DFT results

Formula, Space group, Method, Density ρ [g/cm³], ⟨d_NN⟩ [Å], Lattice parameter a [Å], c [Å], Average distance from the Bi site to its 4 nearest neighbors [Å]
tetragonal YBiO4, No. 141, r²SCAN, 6.441, 2.042, 7.310, 6.984, 1.992